Q: What does HSE06@PBE give for Al1 K1 O2 (Fd$\bar{3}$m) (using the RbAlO$_2$ cell parameters)?
A: The calculated smallest direct gap is 4.434 eV.